First-principles data

tetragonal ordered Al3Mo0.5W0.5Co2 (space group #139), on the lattice of Ti6MoWCo4
functional: r2SCAN meta-GGA
mean nearest-neighbour distance: 2.574 Å
average Al-site bond length (first coordination sphere): 2.779 Å

tetragonal Sc3Pd2Ni (space group #123)
functional: MACE-MPA-0 (machine-learned potential)
remark: without LO-TO splitting
highest-frequency Γ mode without LO–TO splitting: 213 cm-1